Calculated properties

* bare TiN(100) slab, (ethylcyclopentadienyl)(pyrrolyl)ruthenium adsorbed on a full inhibitor layer of aniline (bound by aniline → C6H6N* + ½ H2; 4.5 per nm²), supercell area 1.78 nm², p_gas = 10 Pa: transition-state theory on optB88-vdW//r2SCAN+rVV10 (remark: not checked against measurements; its electronic state is in doubt; with estimated vibrations) log10 of the equilibrium fractional coverage by the intact molecule, ignoring reactions (250 °C) -7.6
* a-SiO2 with an OH site density of 4.1 sites/nm², GaCl3 adsorbed on a full inhibitor layer of (dimethylamino)trimethylsilane (bound by SiMe3(NMe2) + H* → SiC3H9* + C2H7N; 2.8 per nm²), supercell area 1.45 nm², p_gas = 10 Pa: transition-state theory on r2SCAN+rVV10 (remark: not checked against measurements; one patch of a glass that a learned potential made; the slab has a lower form; with estimated vibrations) log10 of the equilibrium fractional coverage by the intact molecule, ignoring reactions (250 °C) -7.1
* amorphous HfO2 with 6.7 F per nm², MoCl5 adsorbed on a full inhibitor layer of (dimethylamino)trimethylsilane (bound by SiMe3(NMe2) + F* → C2H6N* + SiC3H9F; 2.5 per nm²), 1.19 nm² cell, gas at 10 Pa: transition-state theory on optB88-vdW//r2SCAN+rVV10 (remark: not checked against measurements; one patch of a glass that a learned potential made; the slab has a lower form; with estimated vibrations) log10 of the equilibrium fractional coverage by the intact molecule, ignoring reactions (400 °C) -5.5
* bare W(110), H2 adsorbed on a full inhibitor layer of butyl(dimethylamino)dimethylsilane (bound by SiMe2(nBu)(NMe2) → SiC8H20N* + ½ H2; 2.0 per nm²), 1.48 nm² cell, gas at 10 Pa: transition-state theory on rev-vdW-DF2//r2SCAN+rVV10 (remark: r2SCAN+rVV10 missed its lab check on layers' densities and losses) log10 of the equilibrium fractional coverage by the intact molecule, ignoring reactions (250 °C) -5.9
* bare Ru(0001), H2O adsorbed on a full inhibitor layer of octylphosphonic acid (bound by OctPO3H2 → PC8H18O3* + ½ H2; 5.7 per nm²), 1.57 nm² cell, gas at 10 Pa: transition-state theory on optB88-vdW//r2SCAN+rVV10 (remark: r2SCAN+rVV10 missed its lab check on layers' densities and losses; includes a rearrangement of the surface) log10 of the equilibrium fractional coverage by the intact molecule, ignoring reactions (250 °C) -3.8
* clean copper (111) surface, bis(ethylcyclopentadienyl)ruthenium adsorbed on a full inhibitor layer of 1,2,4-triazole (bound by triazole → C2H2N3* + ½ H2; 5.4 per nm²), supercell area 1.48 nm², p_gas = 10 Pa: transition-state theory on optB88-vdW//r2SCAN+rVV10 (remark: not checked against measurements; with estimated vibrations) log10 of the equilibrium fractional coverage by the intact molecule, ignoring reactions (250 °C) -4.7